Nb on Hf's site next to interstitial N in monoclinic HfO2 (P21/c) was studied in HSE06 (remark: Nb_Hf–N_i(-3) can rearrange into a lower defect; Nb_Hf–N_i can rearrange into a lower defect; N_i(-3) can rearrange into a lower defect; the host may rearrange around N_i(-3); N_i can rearrange into a lower defect), where its binding energy of the complex for Nb_Hf (q = 0) + N_i (q = -3) ⇌ (Nb_Hf-N_i) (q = -3) (> 0 is attractive) equals 0.42 eV.

A defect pair of a substitutional Be impurity at the Ga site and a substitutional C impurity at the O site in beta-gallium oxide (C2/m) was studied in r2SCAN, where its binding energy of the complex for Be_Ga (q = -1) + C_O (q = +4) ⇌ (Be_Ga-C_O) (q = +3) (> 0 is attractive) equals 2.35 eV, its binding energy of the complex for Be_Ga (q = -1) + C_O (q = 0) ⇌ (Be_Ga-C_O) (q = -1) (> 0 is attractive) equals -0.74 eV and its binding energy of the complex for Be_Ga (q = -1) + C_O (q = -1) ⇌ (Be_Ga-C_O) (q = -2) (> 0 is attractive) equals -1.24 eV.